{"formula": "InPdCa2", "sg": "P4/mmm", "case": "Cd_In, 1 in 8", "xc": "SevenNet-0 (machine-learned potential)", "substitution energy [eV]": 0.2}
{"formula": "SnNiSrSi", "sg": "Pm", "xc": "GGA-PBEsol", "volume [Å³ per atom]": 21}
{"formula": "Rh3Ru", "sg": "Pm-3m", "case": "(311) slab, 9.1 Å film", "xc": "HSE", "calculated band gap [eV]": 0.0}
{"formula": "MoW3S6Se2", "sg": "P-6m2", "case": "Se_S^{0} (site 3 of 3), 36-atom cell", "xc": "r2SCAN+rVV10", "mean outward shift of the defect site's first shell of neighbours [Å]": 0.041, "largest shift of a host atom [Å]": 0.048}
{"formula": "Zr3O", "sg": "P6_322", "xc": "BLYP", "density of states within about 0.4 eV of the Fermi level [states/eV per atom]": 0.731}
{"formula": "Al2VTi", "sg": "P4/mmm", "case": "(110) slab, 9.6 Å film", "xc": "GGA-PBEsol", "density of states within about 0.2 eV of the Fermi level [states/eV per atom]": 0.801}
{"formula": "LaPd4Ge2", "sg": "P42/mnm", "case": "Sn substituting for Ge, 1 in 8", "xc": "r2SCAN+SOC", "remark": "doubtful: it includes the strain energy of another functional's geometry", "substitution energy [eV]": 0.3}
{"formula": "orthorhombic SiSe2", "sg": "Ibam", "case": "Pd substituting for Si, 1 in 16", "xc": "HSE06+D3(BJ)", "remark": "doubtful: it includes the strain energy of another functional's geometry", "substitution energy [eV]": 2.8}